| crystal | case | functional | remark | O 1s binding energy shift in the initial-state approximation, relative to the O mean in the pristine film [eV] | defect-induced initial-state shift in the O 1s binding energy of the same atom [eV] |
|---|---|---|---|---|---|
| amorphous phase of In-Ga-Zn-O with 1:1:2 cation stoichiometry | O atom (bonded to 2 In and 2 Zn; to 2 In and 1 Zn without the defect; 3.69 Å from the defect) at an O vacancy holding two H (charge +2; as one H on metal and a hydroxyl; the missing O was bonded to 2 In and 2 Zn; nearest metals In at 2.0 Å, Zn at 2.5 Å, In at 2.8 Å, Zn at 3.1 Å and Zn at 3.5 Å) | r²SCAN | not checked against measurements; a learned potential made the glass; without the cell's charged background, about 0.2 eV higher per unit of positive charge; with the core hole its sign may differ | 0.60 | 0.89 |
| InGaZnO4 in the amorphous phase | O atom (bonded to 2 In and 1 Ga; 3.66 Å from the defect) at an O vacancy (charge +2; the missing O was bonded to 1 In, 1 Ga and 1 Zn; nearest metals In at 1.7 Å, Zn at 2.1 Å, Zn at 3.0 Å, Ga at 3.1 Å and Ga at 3.4 Å) | r²SCAN | not checked against measurements; a learned potential made the glass; includes a lasting rearrangement of the glass; without the cell's charged background, about 0.2 eV higher per unit of positive charge; with the core hole its sign may differ | 0.03 | -0.23 |
| amorphous Ga-Zn oxide (Ga:Zn = 2:1) | O atom (bonded to 2 Ga and 1 Zn; 3.96 Å from the defect) at interstitial H (charge -1; as a hydroxyl; nearest metals Ga at 2.4 Å, Zn at 2.4 Å, Ga at 2.7 Å, Ga at 2.9 Å and Ga at 2.9 Å) | r²SCAN | not checked against measurements; a learned potential made the glass; metals trap two of the electrons, and in HSE06 such forms are almost never as stable as charge +1; includes a lasting rearrangement of the glass; without the cell's charged background, about 0.2 eV higher per unit of positive charge; with the core hole its sign may differ | -0.29 | 0.20 |
| amorphous phase of In-Ga-Zn-O with 3:1:2 cation stoichiometry | O atom (bonded to 2 In, 1 Ga and 1 Zn; to 1 In, 1 Ga and 1 Zn without the defect; 3.01 Å from the defect) at an O vacancy holding two H (charge 0; as two H on metals; the missing O was bonded to 1 In, 1 Ga and 2 Zn; nearest metals Zn at 1.9 Å, Ga at 1.9 Å, Zn at 2.2 Å, In at 2.8 Å and Ga at 3.4 Å) | r²SCAN | not checked against measurements; a learned potential made the glass; with the core hole its sign may differ | -0.32 | -0.16 |
| Ga2O3 in the amorphous phase | O atom (neighbours Ga at 1.81 Å (which has 4 O), Ga at 1.96 Å (5 O), Ga at 2.07 Å (4 O); 2.69 Å from the defect) at interstitial H (charge -1; as H on metal; nearest metals Ga at 1.5 Å, Ga at 2.9 Å, Ga at 2.9 Å, Ga at 3.0 Å and Ga at 3.3 Å) | r²SCAN | not checked against measurements; a learned potential made the glass; usually not the lowest form at this charge; without the cell's charged background, about 0.2 eV higher per unit of positive charge; with the core hole its sign may differ | -0.66 | -0.86 |
| amorphous phase of In-Ga-Zn-O with 2:1:2 cation stoichiometry | O atom (bonded to 3 Zn; 3.16 Å from the defect) at an O vacancy (charge +2; the missing O was bonded to 2 In and 2 Zn; nearest metals In at 2.4 Å, Zn at 2.7 Å, In at 2.8 Å, Zn at 3.2 Å and In at 3.6 Å) | r²SCAN | not checked against measurements; a learned potential made the glass; includes a lasting rearrangement of the glass; without the cell's charged background, about 0.2 eV higher per unit of positive charge; with the core hole its sign may differ | -0.22 | -0.33 |
| amorphous In-Zn-O with In:Zn = 1:5 | O atom (bonded to 4 Zn; 3.51 Å from the defect) at interstitial H (charge +1; as a hydroxyl; nearest metals Zn at 2.5 Å, Zn at 2.5 Å, Zn at 2.5 Å, Zn at 2.6 Å and Zn at 2.7 Å) | r²SCAN | not checked against measurements; a learned potential made the glass; without the cell's charged background, about 0.2 eV higher per unit of positive charge; with the core hole its sign may differ | 0.09 | 0.03 |
| amorphous Ga-Zn-O with Ga:Zn = 1:5 | O atom (bonded to 1 Ga and 3 Zn; 2.97 Å from the defect) at interstitial H (charge +1; as a hydroxyl; nearest metals Zn at 2.4 Å, Zn at 2.6 Å, Zn at 2.6 Å, Zn at 3.0 Å and Ga at 3.0 Å) | r²SCAN | not checked against measurements; a learned potential made the glass; without the cell's charged background, about 0.2 eV higher per unit of positive charge; with the core hole its sign may differ | 0.76 | 0.21 |
| amorphous phase of In-Ga-Zn-O with 1:2:1 cation stoichiometry | O atom (bonded to 1 In and 2 Ga; 3.85 Å from the defect) at interstitial H (charge +1; as a hydroxyl; nearest metals Ga at 2.3 Å, Zn at 2.4 Å, Ga at 2.5 Å, Zn at 2.7 Å and Ga at 2.9 Å) | r²SCAN | not checked against measurements; a learned potential made the glass; without the cell's charged background, about 0.2 eV higher per unit of positive charge; with the core hole its sign may differ | 0.38 | 0.36 |
| amorphous In-Ga-O with In:Ga = 1:1 | O atom (bonded to 2 In and 1 Ga; 2.35 Å from the defect) at an O vacancy (charge +2; the missing O was bonded to 2 In and 1 Ga; nearest metals In at 2.1 Å, Ga at 2.5 Å, In at 2.6 Å, In at 3.2 Å and In at 3.3 Å) | r²SCAN | not checked against measurements; a learned potential made the glass; includes a lasting rearrangement of the glass; without the cell's charged background, about 0.2 eV higher per unit of positive charge; with the core hole its sign may differ | -0.14 | 0.15 |
| amorphous phase of In-Ga-Zn-O with 1:4:1 cation stoichiometry | O atom (bonded to 3 Ga; 3.27 Å from the defect) at an O vacancy holding one H (charge -1; as H on metal; the missing O was bonded to 1 In and 2 Ga; nearest metals Ga at 1.7 Å, In at 1.8 Å, Ga at 2.3 Å, Ga at 3.2 Å and Ga at 3.3 Å) | r²SCAN | not checked against measurements; a learned potential made the glass; metals trap two of the electrons, and in HSE06 such forms are almost never as stable as charge +1; without the cell's charged background, about 0.2 eV higher per unit of positive charge; with the core hole its sign may differ | -0.63 | 0.14 |
| amorphous phase of In-Ga-Zn-O with 4:2:3 cation stoichiometry | O atom (bonded to 4 In; 2.40 Å from the defect) at an O vacancy holding one H (charge +1; as H on metal; the missing O was bonded to 3 In; nearest metals In at 2.0 Å, In at 2.5 Å, Zn at 2.8 Å, In at 2.9 Å and In at 3.3 Å) | r²SCAN | not checked against measurements; a learned potential made the glass; without the cell's charged background, about 0.2 eV higher per unit of positive charge; with the core hole its sign may differ | -0.28 | 0.43 |
| amorphous In-Ga-O with In:Ga = 1:2 | O atom (bonded to 1 In and 2 Ga; 3.36 Å from the defect) (the lower in shift of 2 such) at an O vacancy (charge 0; the missing O was bonded to 1 In and 2 Ga; nearest metals Ga at 1.6 Å, Ga at 1.7 Å, In at 2.2 Å, In at 3.3 Å and Ga at 3.5 Å) | r²SCAN | not checked against measurements; a learned potential made the glass; with the core hole its sign may differ | -0.60 | -0.07 |
| amorphous In-Ga-Zn oxide (In:Ga:Zn = 5:1:3) | O atom (bonded to 3 In; 3.70 Å from the defect) at an O vacancy holding one H (charge -1; as H on metal; the missing O was bonded to 2 In, 1 Ga and 1 Zn; nearest metals Ga at 2.0 Å, In at 2.2 Å, In at 2.2 Å, Zn at 2.3 Å and In at 3.4 Å) | r²SCAN | not checked against measurements; a learned potential made the glass; it may ionize in a larger cell; metals trap two of the electrons, and in HSE06 such forms are almost never as stable as charge +1; without the cell's charged background, about 0.2 eV higher per unit of positive charge; with the core hole its sign may differ | -0.77 | 0.04 |
| amorphous phase of In-Ga-Zn-O with 1:1:4 cation stoichiometry | O atom (bonded to 2 In and 2 Zn; 2.90 Å from the defect) at an O vacancy holding one H (charge +1; as H on metal; the missing O was bonded to 4 Zn; nearest metals Zn at 2.1 Å, Zn at 2.3 Å, Zn at 2.4 Å, Zn at 2.6 Å and Zn at 3.3 Å) | r²SCAN | not checked against measurements; a learned potential made the glass; includes a lasting rearrangement of the glass; without the cell's charged background, about 0.2 eV higher per unit of positive charge; with the core hole its sign may differ | -0.15 | -0.29 |
| amorphous phase of In-Ga-Zn-O with 2:2:1 cation stoichiometry | O atom (bonded to 2 In and 1 Ga; 3.91 Å from the defect) at interstitial H (charge +1; as a hydroxyl; nearest metals Ga at 2.3 Å, Ga at 2.5 Å, Ga at 2.6 Å, In at 2.7 Å and In at 3.5 Å) | r²SCAN | not checked against measurements; a learned potential made the glass; includes a lasting rearrangement of the glass; without the cell's charged background, about 0.2 eV higher per unit of positive charge; with the core hole its sign may differ | 0.15 | 0.03 |